DFT results

With PET-MAD-S 1.6 (machine-learned potential), we obtain for Ag2SnSbSe4 [P2/m] a volume of 24 Å^3/atom.